{"compound": "BaMgAg2Al", "space_group": "I-4m2", "method": "AM05", "density of states within about 0.2 eV of the Fermi level [states/eV per atom]": 0.562}
{"compound": "ZrPtGa", "space_group": "P63/mmc", "system": "uniaxially strained by +1.5% along [11-20], zero transverse strain", "method": "HSE06", "calculated band gap [eV]": 0.0}